{"compound": "O vacancy with added 2 F near the interface of Al2O3 on Al0.25Ga0.75N(0001)", "system": "1.1 Å from the N-face Al0.25Ga0.75N (000-1) interface (interface 2) into the amorphous Al2O3", "method": "HSE", "remark": "one site in one model; a nearby site is lower; a lower state of another sort isn't counted; a lower structure may be missing; not checked against measurements", "binding energy (positive if bound) relative to 2 free F atoms (Fermi level at the VBM of Al0.25Ga0.75N) [eV]": 6.88}
{"compound": "V_O–2F complex near the interface of a-Al2O3 on a-In3GaZn2O8", "system": "2.6 Å from interface 1 on the amorphous In3GaZn2O8 side", "method": "r²SCAN", "remark": "one site in one model; not checked against measurements", "binding energy of 2 F relative to free atoms (positive = bound), in charge state 0 before and after [eV]": 9.63}
{"compound": "an O vacancy with added 2 F near the interface of amorphous SiO2 on amorphous InGaZnO4 (model 2)", "system": "6.6 Å into the amorphous InGaZnO4 from interface 1", "method": "r²SCAN", "remark": "one site in one model; not checked against measurements", "binding energy of 2 F relative to free atoms (positive = bound), in charge state 0 before and after [eV]": 10.39, "energy required to remove 2 F as free atoms, with E_F at the CBM of amorphous InGaZnO4 [eV]": 10.39}
{"compound": "an O vacancy with added 2 F near the interface of amorphous Al2O3 on amorphous InGaZnO4", "system": "1.6 Å into the amorphous InGaZnO4 from interface 2", "method": "HSE", "remark": "one site in one model; not checked against measurements", "binding energy of 2 F relative to free atoms (positive = bound), in charge state 0 before and after [eV]": 8.61}